## orthorhombic HfSn2 (space group Cmcm, orthorhombic), +4.5% shear strain between [001] and [010]
MACE-MPA-0 (machine-learned potential) results
strain energy: 7.954 meV per atom
shear stress σ_s: 2.481 GPa

## trigonal Mo2CrTaN4 (space group P-3m1, trigonal), on the lattice of Mo2CrRuN4
r2SCAN results
C33: 868.2 GPa
C44: 254.0 GPa
ν (Hill average): 0.253
longitudinal wave velocity of the polycrystalline aggregate: 8.268 km/s
polycrystalline transverse sound velocity: 4.756 km/s
Debye temperature (elastic): 742.4 K

## tetragonal Hf2MoCo6Al3 (space group P4/mmm, tetragonal)
PBEsol results
D(E) averaged from about 0.4 eV below to about 0.4 eV above E_F: 0.690 states/eV per atom
spin polarisation in the vicinity of the Fermi level: 1.95 %
largest local spin magnetic moment μ_spin: 1.191 Bohr magnetons

## Sn4ZnSe5 (space group I4)
PBEsol results
ΔH_f: -0.4 eV atom⁻¹

## Mg2PbCl6 (space group P-31m)
PBEsol results
conduction-band effective mass: 0.83 m_e

## Ru2CuAl6 (space group Immm)
PBEsol results
cell volume per atom: 16 Å3/atom

## rhombohedral Hg2Zn5S4Se3 (space group R3m, rhombohedral)
PET-OMAD-S (machine-learned potential) results
remark: without LO-TO splitting
highest Γ-point phonon frequency: 323 cm-1

## tetragonal LaFeCN (space group P4/nmm, tetragonal)
BLYP results
calculated E_g: 0.0 eV

## rhombohedral HfSn3S7Se (space group R3m, rhombohedral)
HSE06 results
unit-cell parameter a: 7.446 Å
unit cell dimension c: 17.95 Å
ρ_calc: 4.844 g/cc
mean NN distance: 2.571 Å
shortest S nearest-neighbour distance: 2.559 Å
maximum distance from S to its first-shell neighbors: 2.579 Å

## orthorhombic CFN (space group Imm2, orthorhombic)
LDA results
remark: doubtful
calculated E_g: 5.6 eV

## MgHg4Zn2S7 (space group Imm2)
SevenNet-l3i5+D3(BJ) (machine-learned potential) results
lowest ω_opt(Γ) (< 0 if imaginary): 16.69 cm-1

## tetragonal Ta2Mn3Al (space group P4/mmm, tetragonal)
PBEsol results
cell volume per atom: 13 Å3/atom